Compound & Symmetry & measured & Functional & Result \\
\hline
Ni$_9$MnTa$_2$ & P4/mmm & - & r2SCAN & slope of ln(magnetic moment) vs. ln(volume) 0.25; hydrostatic bulk modulus 219 GPa \\
Au$_4$PdCa & F-43m & - & HSE06 & calculated band gap 0.00 eV \\
Li2UHf2S6 & C2/m & - & r2SCAN & calculated E$_{gap}$ with SO coupling 0.00 eV \\
Ba2HfS4 & P21/m & - & r2SCAN+rVV10 & energy above the convex hull 100 meV per atom; cohesive energy 5.51 eV per atom; density ρ 4.64 g/cm3; heat of formation with spin-orbit effects included -2.161 eV per atom \\
HfNiF$_6$ & R-3 & - & r2SCAN+U & hole effective mass m$_h$* in the (001) plane 25 m0; m$_h$* (∥ c) 13 m0 \\
Fe3Co & R-3m & - & r2SCAN & first-neighbor distance r(Fe–Co) 2.46 Å; nearest-neighbour Fe–Fe distance 2.46 Å \\
Ga$_6$CrAm$_2$ & Fm-3m & - & r2SCAN & Am 6d electron count per atom (filled states) 2.3; centre of gravity of the occupied Am 6d states with respect to the Fermi energy -2.93 eV; Am 5f electron count per atom (filled states) 6.6; centre of gravity of the occupied Am 5f states with respect to the Fermi energy -0.69 eV; Cr 3d electron count per atom (filled states) 4.9; centre of gravity of the occupied Cr 3d states with respect to the Fermi energy -1.95 eV \\
Cu$_4$Mn & I4/m & - & r2SCAN & interband imaginary permittivity ε″ at 0.5 eV 7.9; interband imaginary permittivity ε″ at 0.75 eV 5.7; interband imaginary permittivity ε″ at 1 eV 8.2; interband imaginary permittivity ε″ at 1.25 eV 13; interband imaginary permittivity ε″ at 1.5 eV 16; interband imaginary permittivity ε″ at 2 eV 15 \\
Ca7Ge2NbN9 & P21/m & - & r2SCAN & N 2p electron count per atom (filled states) 4.5; occupied N 2p band centre relative to the VBM -1.68 eV \\
AgLaSrTe$_2$Se & Cmcm & - & r2SCAN+rVV10 & mean Bader effective charge Q$_B$ of Ag 0.05 e; mean Bader effective charge Q$_B$ of Sr 1.52 e; mean Bader effective charge Q$_B$ of La 1.75 e; mean Bader effective charge Q$_B$ of Te -1.09 e; mean Bader effective charge Q$_B$ of Se -1.14 e \\
Al$_4$Hf$_3$C$_6$ & R-3m & - & r2SCAN & DOS(E$_F$) 0.14 per eV per atom \\
FeHf$_3$B$_7$ & Cmcm & - & r2SCAN & magnetic moment per atom 0.00 Bohr magnetons per atom \\
Tl2Ba2S3 & C2/m & - & r2SCAN+rVV10 & average electron effective mass 0.72 m0 \\
LiLa4NiO8 & Cmmm & - & r2SCAN+U & B$_0$ 148 GPa \\
In$_9$Co$_2$Sr & P6/mmm & - & r2SCAN & atomic volume 23.1 Å3/atom \\
PtZr$_2$Hf & Imm2 & - & r2SCAN & spectral reflectance R(λ) at 450 nm 54 %; spectral reflectance R(λ) at 550 nm 58 %; spectral reflectance R(λ) at 633 nm 62 %; spectral reflectance R(λ) at 650 nm 62 % \\
Y$_7$SbAs$_5$ & Cmcm & - & r2SCAN+rVV10 & Y 4d electron count per atom (filled states) 2.0; Sb 5s electron count per atom (filled states) 1.5; centre of gravity of the occupied Sb 5s states with respect to the Fermi energy -9.70 eV; Sb 5p electron count per atom (filled states) 4.0; centre of gravity of the occupied Sb 5p states with respect to the Fermi energy -2.87 eV; As 4s electron count per atom (filled states) 1.5 \\
MgSmNaCl$_6$ & P-31c & - & r2SCAN+rVV10 shifted to the HSE06 gap & ordinary refractive index at 589 nm 1.74; refractive index n in the crystallographic c direction at λ = 589 nm 1.71 \\
Pd2AgAu9 & P4/mmm & - & r2SCAN & Pd 4d electron count per atom (filled states) 9.5; centre of gravity of the occupied Pd 4d states with respect to the Fermi energy -2.04 eV; Ag 4d electron count per atom (filled states) 9.9; centre of gravity of the occupied Ag 4d states with respect to the Fermi energy -4.49 eV; Au 5d electron count per atom (filled states) 9.8; centre of gravity of the occupied Au 5d states with respect to the Fermi energy -4.14 eV \\
C$_8$H$_{16}$CoO$_{12}$ & P-1 & - & r2SCAN+U+rVV10 & largest sphere-integrated spin magnetic moment 2.63 μB \\
CoLiAs & P4/nmm & - & r2SCAN & unscreened intraband plasma energy 3.19 eV; solar absorptivity of the opaque material 53 %; light transmittance τ$_v$ of a 10 nm layer 35 %; mean imaginary part of the interband dielectric function from 800 to 2500 nm 18 \\
Ge2OBr2 & C2/m & - & r2SCAN with spin–orbit coupling & SOC-induced valence-band spin splitting 0.00 meV; valence-band spin-splitting constant 0.00 eV Å; conduction band spin-splitting energy 0.00 meV; spin-splitting strength α in the conduction band 0.00 eV Å \\
Rh$_3$P$_2$ & P-4m2 & - & r2SCAN & shear modulus G 65.7 GPa; Young's modulus 179 GPa; Poisson's ratio 0.37; density ρ 8.87 g/cm3; hydrostatic bulk modulus 216 GPa; Ranganathan–Ostoja-Starzewski anisotropy index 0.20 \\
InAgGeSe$_4$ & I-4 & InAgGeSe4 (tetragonal): band gap = 1.58 eV & HSE06 & calculated band gap 1.88 eV \\